Relaxed structures from a DFT study of interstitial H at the threading edge (a-type) dislocation in GaN (P63mc)

They can include metastable forms and reference structures, such as a clean host or a free molecule. Learned potentials proposed many of the starting structures, and made any amorphous part.

The defect in the dipole's cell (Ga340HN340, charge -1), relaxed in r2SCAN:
681
Lattice="27.1075 0 -0.0001 1.6682 27.6389 -0.0003 0 0 10.3674" pbc="T T T"
Ga 21.277 19.765 -0.001
N 18.038 8.448 1.942
N 21.16 8.386 1.942
N 24.292 8.41 1.942
N 27.403 8.527 1.941
N 14.95 8.59 1.94
N 3.336 8.742 1.934
N 11.935 8.803 1.93
N 6.163 9.149 1.887
N 9.119 9.191 1.881
N 19.648 11.207 1.932
N 22.707 11.176 1.932
N 16.618 11.347 1.934
N 25.758 11.261 1.933
N 1.657 11.462 1.933
N 13.626 11.548 1.932
N 4.589 11.775 1.919
N 10.693 11.825 1.916
N 7.636 11.921 1.913
N 21.188 13.96 1.92
N 24.215 13.989 1.921
N 18.186 14.102 1.925
N 27.207 14.185 1.929
N 15.204 14.307 1.93
N 3.063 14.46 1.929
N 12.228 14.525 1.928
N 6.101 14.624 1.927
N 9.183 14.643 1.927
N 22.704 16.695 1.896
N 19.733 16.837 1.91
N 25.677 16.884 1.918
N 16.766 17.065 1.925
N 1.528 17.173 1.931
N 4.564 17.344 1.933
N 13.773 17.258 1.931
N 7.644 17.412 1.934
N 10.727 17.381 1.934
N 24.13 19.528 1.88
N 21.316 19.628 1.936
N 18.387 19.807 1.907
N 27.03 19.879 1.926
N 15.385 19.987 1.93
N 2.972 20.056 1.936
N 12.313 20.114 1.937
N 6.076 20.152 1.939
N 9.201 20.172 1.94
N 20.458 22.418 1.924
N 25.021 22.481 1.935
N 17.255 22.638 1.939
N 28.272 22.697 1.942
N 4.392 22.835 1.946
N 14.041 22.799 1.944
N 7.615 22.904 1.948
N 10.83 22.891 1.947
N 19.443 0.131 1.964
N 22.791 0.136 1.964
N 16.049 0.3 1.96
N 26.212 0.32 1.959
N 2.516 0.515 1.959
N 12.65 0.512 1.959
N 5.91 0.684 1.964
N 9.266 0.687 1.964
N 17.819 2.915 1.958
N 21.126 2.862 1.957
N 24.442 2.908 1.958
N 0.715 3.06 1.958
N 14.46 3.071 1.958
N 4.135 3.259 1.963
N 11.053 3.28 1.963
N 7.597 3.462 1.976
N 19.519 5.625 1.952
N 22.765 5.613 1.952
N 16.259 5.714 1.953
N 26.036 5.683 1.954
N 2.259 5.841 1.958
N 12.946 5.882 1.957
N 5.68 6.112 1.969
N 9.531 6.16 1.968
N 22.779 24.951 1.976
N 19.29 25.159 1.959
N 26.293 25.217 1.96
N 2.591 25.425 1.954
N 15.883 25.395 1.953
N 5.937 25.575 1.955
N 9.243 25.626 1.956
N 12.545 25.562 1.955
H 21.09 21.653 2.206
Ga 22.65 18.503 2.526
Ga 19.825 18.693 2.521
Ga 18.783 21.597 2.539
Ga 19.463 1.989 2.585
Ga 22.785 1.994 2.585
Ga 16.107 2.14 2.585
Ga 26.163 2.154 2.588
Ga 2.464 2.348 2.591
Ga 12.715 2.348 2.59
Ga 5.896 2.537 2.594
Ga 9.297 2.542 2.593
Ga 21.137 4.709 2.585
Ga 17.869 4.762 2.585
Ga 24.412 4.752 2.586
Ga 0.629 4.893 2.588
Ga 14.562 4.908 2.585
Ga 4.023 5.089 2.594
Ga 11.177 5.115 2.591
Ga 7.589 5.321 2.631
Ga 19.58 7.469 2.586
Ga 22.733 7.457 2.586
Ga 25.886 7.523 2.588
Ga 16.445 7.556 2.586
Ga 1.902 7.663 2.59
Ga 13.35 7.705 2.587
Ga 4.933 7.873 2.591
Ga 10.346 7.915 2.587
Ga 21.169 10.225 2.584
Ga 24.256 10.248 2.585
Ga 18.093 10.29 2.585
Ga 15.058 10.436 2.585
Ga 27.321 10.366 2.587
Ga 3.227 10.58 2.585
Ga 12.063 10.643 2.582
Ga 6.147 10.942 2.584
Ga 9.146 10.975 2.582
Ga 19.652 13.041 2.578
Ga 22.707 13.005 2.579
Ga 25.759 13.092 2.582
Ga 16.639 13.191 2.58
Ga 1.658 13.3 2.583
Ga 13.652 13.392 2.581
Ga 4.622 13.587 2.586
Ga 10.679 13.634 2.584
Ga 7.647 13.718 2.585
Ga 21.183 15.782 2.565
Ga 24.226 15.807 2.57
Ga 18.195 15.943 2.567
Ga 27.229 16.014 2.581
Ga 15.218 16.152 2.578
Ga 3.089 16.287 2.585
Ga 6.119 16.441 2.586
Ga 12.222 16.351 2.583
Ga 9.181 16.46 2.586
Ga 25.665 18.69 2.579
Ga 16.846 18.907 2.571
Ga 1.496 19.006 2.582
Ga 13.82 19.092 2.58
Ga 4.547 19.171 2.586
Ga 7.644 19.238 2.586
Ga 10.746 19.21 2.584
Ga 26.751 21.69 2.58
Ga 15.605 21.81 2.569
Ga 2.819 21.879 2.582
Ga 12.414 21.944 2.58
Ga 6.022 21.981 2.583
Ga 9.221 22.002 2.583
Ga 20.941 24.174 2.569
Ga 24.623 24.273 2.59
Ga 17.517 24.445 2.574
Ga 28.054 24.511 2.583
Ga 14.174 24.626 2.579
Ga 4.299 24.664 2.583
Ga 7.602 24.738 2.584
Ga 10.88 24.726 2.583
Ga 22.778 26.848 2.582
Ga 19.372 26.999 2.574
Ga 26.211 27.049 2.586
Ga 15.97 27.222 2.585
Ga 2.521 27.252 2.587
Ga 5.913 27.414 2.587
Ga 12.593 27.401 2.586
Ga 9.256 27.469 2.587
Ga 7.653 8.438 2.713
Ga 23.843 21.187 2.681
N 16.104 2.175 4.549
N 26.167 2.188 4.549
N 21.139 4.723 4.544
N 17.871 4.778 4.544
N 24.414 4.771 4.544
N 0.626 4.917 4.546
N 14.567 4.929 4.545
N 16.453 7.549 4.532
N 19.583 7.466 4.534
N 22.733 7.456 4.534
N 25.882 7.521 4.533
N 1.887 7.655 4.529
N 13.371 7.691 4.527
N 4.903 7.85 4.519
N 10.384 7.886 4.515
N 7.659 8.146 4.506
N 21.168 10.21 4.527
N 24.262 10.234 4.527
N 18.088 10.271 4.527
N 27.332 10.348 4.527
N 15.05 10.412 4.526
N 3.24 10.56 4.524
N 12.056 10.621 4.521
N 6.165 10.898 4.502
N 9.133 10.934 4.498
N 19.641 13.013 4.517
N 22.714 12.981 4.518
N 25.78 13.067 4.52
N 16.619 13.159 4.521
N 1.679 13.279 4.524
N 13.633 13.367 4.523
N 4.642 13.562 4.517
N 10.664 13.609 4.516
N 7.649 13.696 4.513
N 21.18 15.74 4.502
N 24.256 15.77 4.504
N 18.161 15.894 4.506
N 27.245 15.998 4.519
N 15.199 16.126 4.521
N 3.105 16.267 4.523
N 12.207 16.33 4.523
N 6.126 16.425 4.523
N 9.176 16.444 4.523
N 22.723 18.42 4.453
N 19.739 18.591 4.462
N 25.647 18.697 4.507
N 16.837 18.886 4.516
N 1.494 18.991 4.525
N 13.814 19.076 4.526
N 4.548 19.161 4.53
N 7.643 19.23 4.531
N 10.742 19.199 4.53
N 23.58 21.311 4.505
N 18.84 21.593 4.509
N 26.707 21.697 4.535
N 15.619 21.808 4.53
N 2.809 21.883 4.538
N 12.418 21.944 4.537
N 6.019 21.985 4.539
N 9.221 22.005 4.539
N 20.968 24.225 4.543
N 17.526 24.471 4.545
N 28.049 24.534 4.547
N 14.176 24.643 4.544
N 4.298 24.683 4.546
N 10.88 24.74 4.545
N 7.601 24.754 4.546
N 19.371 27.052 4.546
N 2.523 27.286 4.55
N 15.969 27.255 4.55
N 19.463 2.018 4.551
N 22.791 2.022 4.551
N 2.465 2.382 4.553
N 12.713 2.38 4.553
N 5.897 2.561 4.563
N 9.295 2.565 4.563
N 4.02 5.118 4.555
N 11.181 5.14 4.554
N 7.594 5.331 4.588
N 24.619 24.315 4.555
N 22.781 26.884 4.56
N 26.215 27.089 4.551
N 5.915 27.44 4.552
N 12.59 27.426 4.552
N 9.256 27.49 4.553
Ga 24.056 19.575 5.148
Ga 19.441 0.163 5.178
Ga 22.794 0.167 5.178
Ga 16.045 0.337 5.181
Ga 26.211 0.354 5.179
Ga 2.516 0.547 5.18
Ga 12.652 0.538 5.179
Ga 5.912 0.704 5.18
Ga 9.269 0.704 5.179
Ga 17.818 2.938 5.176
Ga 21.127 2.882 5.176
Ga 24.444 2.933 5.176
Ga 0.714 3.091 5.178
Ga 14.461 3.099 5.176
Ga 4.135 3.292 5.178
Ga 11.055 3.311 5.177
Ga 7.599 3.47 5.179
Ga 19.52 5.633 5.174
Ga 22.764 5.624 5.175
Ga 16.264 5.723 5.172
Ga 26.032 5.697 5.174
Ga 2.252 5.856 5.171
Ga 12.954 5.893 5.167
Ga 5.682 6.138 5.167
Ga 9.529 6.191 5.164
Ga 18.04 8.441 5.176
Ga 21.16 8.382 5.176
Ga 24.29 8.406 5.176
Ga 27.4 8.518 5.178
Ga 14.957 8.576 5.176
Ga 3.329 8.724 5.178
Ga 11.947 8.783 5.174
Ga 6.198 9.095 5.158
Ga 9.094 9.137 5.154
Ga 19.643 11.195 5.175
Ga 22.708 11.165 5.176
Ga 25.766 11.247 5.177
Ga 16.611 11.329 5.174
Ga 1.667 11.445 5.176
Ga 13.621 11.527 5.173
Ga 4.611 11.749 5.172
Ga 10.678 11.798 5.17
Ga 7.64 11.898 5.17
Ga 21.184 13.941 5.171
Ga 24.224 13.97 5.175
Ga 18.173 14.076 5.172
Ga 27.219 14.172 5.174
Ga 15.194 14.287 5.171
Ga 3.081 14.44 5.175
Ga 12.216 14.504 5.174
Ga 6.111 14.609 5.175
Ga 9.179 14.628 5.175
Ga 22.714 16.656 5.173
Ga 19.71 16.78 5.168
Ga 25.673 16.883 5.169
Ga 16.763 17.045 5.169
Ga 1.535 17.155 5.175
Ga 13.768 17.24 5.175
Ga 4.57 17.331 5.178
Ga 7.646 17.402 5.178
Ga 10.725 17.369 5.177
Ga 18.427 19.771 5.177
Ga 27.003 19.865 5.173
Ga 2.961 20.046 5.178
Ga 15.402 19.97 5.175
Ga 6.074 20.148 5.179
Ga 12.321 20.105 5.178
Ga 9.203 20.167 5.179
Ga 24.942 22.471 5.151
Ga 17.281 22.633 5.178
Ga 28.243 22.699 5.17
Ga 4.384 22.843 5.176
Ga 14.061 22.799 5.175
Ga 7.616 22.911 5.178
Ga 10.839 22.896 5.177
Ga 22.787 25 5.193
Ga 19.273 25.227 5.198
Ga 26.285 25.25 5.181
Ga 15.891 25.413 5.179
Ga 2.585 25.451 5.179
Ga 5.937 25.594 5.178
Ga 9.247 25.64 5.178
Ga 12.552 25.576 5.177
Ga 21.279 19.241 5.281
Ga 20.356 22.544 5.29
N 19.442 0.139 7.148
N 22.792 0.14 7.148
N 16.042 0.314 7.145
N 26.213 0.321 7.142
N 2.517 0.515 7.143
N 12.648 0.513 7.143
N 5.91 0.684 7.148
N 9.265 0.687 7.148
N 17.819 2.919 7.142
N 21.127 2.865 7.141
N 24.443 2.909 7.142
N 0.716 3.061 7.142
N 14.458 3.076 7.142
N 4.135 3.259 7.146
N 11.052 3.281 7.146
N 19.519 5.626 7.135
N 22.765 5.614 7.135
N 16.259 5.715 7.137
N 26.037 5.684 7.138
N 2.259 5.842 7.142
N 12.945 5.884 7.141
N 18.038 8.449 7.125
N 21.161 8.386 7.126
N 24.292 8.411 7.126
N 27.403 8.527 7.125
N 14.95 8.591 7.124
N 3.336 8.743 7.117
N 11.934 8.804 7.114
N 6.162 9.15 7.071
N 9.118 9.191 7.065
N 19.648 11.207 7.116
N 22.707 11.176 7.116
N 16.618 11.346 7.118
N 25.758 11.262 7.118
N 1.656 11.463 7.116
N 13.626 11.548 7.115
N 4.589 11.776 7.103
N 10.693 11.825 7.1
N 7.636 11.921 7.097
N 21.188 13.96 7.103
N 24.214 13.991 7.107
N 18.184 14.098 7.109
N 27.205 14.188 7.112
N 15.203 14.307 7.113
N 3.062 14.461 7.113
N 12.228 14.525 7.112
N 6.101 14.624 7.111
N 9.182 14.643 7.11
N 22.706 16.701 7.092
N 19.723 16.828 7.095
N 25.671 16.89 7.099
N 16.765 17.064 7.107
N 1.526 17.174 7.115
N 4.562 17.344 7.117
N 13.772 17.258 7.115
N 7.643 17.412 7.118
N 10.727 17.381 7.117
N 21.285 19.544 7.063
N 24.107 19.545 7.059
N 18.39 19.805 7.096
N 27.023 19.882 7.112
N 15.383 19.988 7.113
N 2.968 20.056 7.119
N 12.312 20.114 7.121
N 6.075 20.152 7.123
N 9.2 20.171 7.123
N 20.435 22.46 7.106
N 25.019 22.49 7.099
N 17.258 22.63 7.116
N 28.269 22.697 7.122
N 4.391 22.835 7.129
N 14.043 22.797 7.126
N 7.615 22.904 7.131
N 10.83 22.891 7.13
N 26.295 25.22 7.144
N 2.591 25.425 7.138
N 15.881 25.395 7.137
N 5.937 25.575 7.139
N 9.243 25.626 7.139
N 12.545 25.562 7.138
N 7.597 3.462 7.16
N 5.68 6.113 7.153
N 9.531 6.16 7.151
N 22.788 24.96 7.164
N 19.272 25.202 7.154
Ga 19.464 1.993 7.77
Ga 22.786 1.996 7.77
Ga 16.104 2.147 7.772
Ga 26.164 2.155 7.772
Ga 2.464 2.348 7.775
Ga 12.714 2.349 7.774
Ga 5.896 2.538 7.778
Ga 9.297 2.543 7.777
Ga 21.138 4.71 7.77
Ga 17.869 4.763 7.769
Ga 24.413 4.753 7.77
Ga 0.629 4.893 7.771
Ga 14.561 4.911 7.77
Ga 4.023 5.09 7.778
Ga 11.177 5.116 7.775
Ga 7.589 5.321 7.814
Ga 19.58 7.47 7.77
Ga 22.733 7.457 7.77
Ga 25.886 7.523 7.772
Ga 16.445 7.556 7.77
Ga 1.902 7.663 7.774
Ga 13.35 7.706 7.771
Ga 4.933 7.873 7.775
Ga 10.346 7.915 7.771
Ga 21.169 10.225 7.769
Ga 24.256 10.249 7.77
Ga 18.093 10.29 7.769
Ga 15.057 10.435 7.769
Ga 27.321 10.366 7.771
Ga 3.227 10.58 7.769
Ga 12.063 10.643 7.766
Ga 6.147 10.942 7.768
Ga 9.145 10.975 7.766
Ga 19.652 13.041 7.765
Ga 22.706 13.006 7.765
Ga 25.758 13.093 7.768
Ga 16.638 13.189 7.766
Ga 1.656 13.301 7.767
Ga 13.651 13.392 7.765
Ga 4.621 13.588 7.769
Ga 10.678 13.634 7.768
Ga 7.647 13.718 7.769
Ga 21.18 15.782 7.757
Ga 24.226 15.809 7.767
Ga 18.189 15.937 7.764
Ga 27.224 16.018 7.764
Ga 15.217 16.152 7.763
Ga 3.087 16.288 7.769
Ga 6.118 16.441 7.77
Ga 12.221 16.351 7.768
Ga 9.18 16.46 7.77
Ga 22.659 18.512 7.771
Ga 19.792 18.68 7.775
Ga 25.65 18.7 7.76
Ga 16.842 18.909 7.759
Ga 1.491 19.008 7.768
Ga 13.819 19.093 7.766
Ga 4.544 19.172 7.769
Ga 7.643 19.238 7.769
Ga 10.745 19.21 7.768
Ga 18.836 21.6 7.756
Ga 26.745 21.695 7.764
Ga 15.612 21.812 7.759
Ga 2.817 21.88 7.764
Ga 12.415 21.944 7.763
Ga 6.021 21.981 7.766
Ga 9.221 22.002 7.766
Ga 20.941 24.145 7.795
Ga 24.625 24.277 7.776
Ga 17.521 24.439 7.76
Ga 28.055 24.511 7.767
Ga 14.175 24.625 7.764
Ga 4.3 24.663 7.767
Ga 7.601 24.738 7.768
Ga 10.88 24.726 7.767
Ga 22.775 26.85 7.771
Ga 19.367 27.017 7.779
Ga 26.212 27.051 7.77
Ga 15.97 27.223 7.769
Ga 2.522 27.252 7.77
Ga 5.913 27.414 7.771
Ga 12.593 27.401 7.769
Ga 9.256 27.469 7.771
Ga 7.653 8.438 7.896
Ga 23.836 21.215 7.865
N 19.462 2.011 9.737
N 22.79 2.018 9.736
N 16.108 2.164 9.736
N 26.167 2.19 9.733
N 2.466 2.384 9.737
N 12.714 2.38 9.737
N 5.897 2.562 9.747
N 9.295 2.566 9.746
N 21.139 4.721 9.729
N 17.871 4.775 9.729
N 24.413 4.77 9.728
N 0.625 4.918 9.729
N 14.569 4.926 9.73
N 4.02 5.119 9.739
N 11.182 5.14 9.738
N 16.454 7.548 9.716
N 19.583 7.466 9.718
N 22.733 7.456 9.718
N 25.881 7.522 9.717
N 1.886 7.657 9.712
N 13.372 7.691 9.71
N 4.903 7.85 9.703
N 10.384 7.886 9.699
N 7.658 8.147 9.69
N 21.169 10.212 9.711
N 24.26 10.237 9.712
N 18.089 10.273 9.711
N 15.052 10.413 9.711
N 27.328 10.351 9.711
N 3.239 10.56 9.707
N 12.056 10.62 9.705
N 6.164 10.898 9.686
N 9.133 10.934 9.682
N 19.645 13.019 9.702
N 22.711 12.989 9.702
N 25.769 13.078 9.706
N 16.625 13.164 9.706
N 1.677 13.278 9.707
N 13.634 13.366 9.707
N 4.641 13.562 9.701
N 10.664 13.608 9.7
N 7.649 13.695 9.696
N 21.177 15.756 9.685
N 24.228 15.802 9.696
N 18.179 15.91 9.699
N 27.243 15.995 9.702
N 15.2 16.123 9.705
N 3.105 16.266 9.707
N 12.207 16.329 9.707
N 6.126 16.424 9.707
N 9.175 16.444 9.707
N 22.646 18.52 9.679
N 19.777 18.638 9.69
N 25.658 18.685 9.686
N 16.817 18.876 9.698
N 1.499 18.989 9.709
N 13.806 19.074 9.711
N 4.55 19.16 9.713
N 7.642 19.229 9.714
N 10.738 19.198 9.713
N 23.733 21.306 9.682
N 18.717 21.606 9.695
N 26.755 21.703 9.719
N 15.58 21.812 9.718
N 2.826 21.883 9.72
N 12.404 21.945 9.72
N 6.023 21.985 9.722
N 9.218 22.005 9.722
N 24.634 24.317 9.743
N 17.516 24.477 9.729
N 28.057 24.538 9.732
N 14.171 24.647 9.729
N 4.301 24.685 9.73
N 10.878 24.741 9.729
N 7.601 24.754 9.729
N 22.78 26.87 9.747
N 19.379 27.016 9.746
N 26.218 27.093 9.735
N 2.525 27.289 9.733
N 15.967 27.257 9.733
N 5.915 27.442 9.736
N 12.589 27.428 9.736
N 9.256 27.492 9.736
N 7.594 5.331 9.772
N 20.979 24.132 9.757
Ga 9.53 6.191 10.348
Ga 6.198 9.095 10.342
Ga 9.095 9.137 10.337
Ga 22.676 16.742 10.342
Ga 19.737 16.849 10.345
Ga 24.073 19.569 10.331
Ga 18.41 19.788 10.33
Ga 20.625 22.132 10.261
Ga 25.009 22.483 10.343
Ga 17.264 22.637 10.343
Ga 19.439 0.148 10.36
Ga 22.79 0.159 10.359
Ga 16.055 0.316 10.362
Ga 26.212 0.356 10.363
Ga 2.517 0.548 10.364
Ga 12.653 0.538 10.362
Ga 5.912 0.705 10.363
Ga 9.269 0.705 10.363
Ga 17.819 2.933 10.359
Ga 21.125 2.878 10.36
Ga 24.443 2.931 10.36
Ga 0.714 3.092 10.361
Ga 14.464 3.094 10.36
Ga 4.135 3.293 10.362
Ga 11.055 3.311 10.36
Ga 7.599 3.471 10.363
Ga 19.52 5.633 10.358
Ga 22.763 5.623 10.358
Ga 16.265 5.722 10.356
Ga 26.032 5.697 10.357
Ga 2.252 5.857 10.354
Ga 12.956 5.891 10.351
Ga 5.682 6.138 10.351
Ga 18.041 8.442 10.359
Ga 21.16 8.384 10.359
Ga 24.289 8.409 10.36
Ga 27.398 8.52 10.361
Ga 14.958 8.576 10.359
Ga 3.329 8.725 10.361
Ga 11.947 8.782 10.358
Ga 19.645 11.2 10.358
Ga 22.707 11.171 10.359
Ga 16.614 11.332 10.358
Ga 25.761 11.254 10.36
Ga 1.666 11.445 10.359
Ga 13.621 11.527 10.357
Ga 4.611 11.748 10.356
Ga 10.679 11.797 10.354
Ga 7.64 11.898 10.353
Ga 21.184 13.961 10.354
Ga 24.212 13.994 10.356
Ga 18.18 14.092 10.354
Ga 27.217 14.171 10.358
Ga 15.195 14.286 10.355
Ga 3.08 14.439 10.359
Ga 12.217 14.504 10.358
Ga 6.111 14.608 10.359
Ga 9.179 14.628 10.358
Ga 25.671 16.881 10.352
Ga 16.767 17.045 10.35
Ga 1.533 17.154 10.358
Ga 13.769 17.239 10.357
Ga 4.569 17.33 10.361
Ga 7.646 17.401 10.361
Ga 10.725 17.368 10.361
Ga 27.008 19.866 10.352
Ga 2.964 20.046 10.361
Ga 15.395 19.974 10.355
Ga 6.074 20.147 10.362
Ga 12.317 20.106 10.36
Ga 9.202 20.167 10.362
Ga 28.27 22.704 10.355
Ga 4.392 22.845 10.36
Ga 14.045 22.802 10.356
Ga 7.616 22.912 10.361
Ga 10.833 22.897 10.36
Ga 22.766 24.964 10.359
Ga 19.315 25.135 10.354
Ga 26.289 25.255 10.363
Ga 15.894 25.414 10.357
Ga 2.589 25.455 10.362
Ga 5.938 25.596 10.362
Ga 9.246 25.642 10.362
Ga 12.55 25.578 10.36
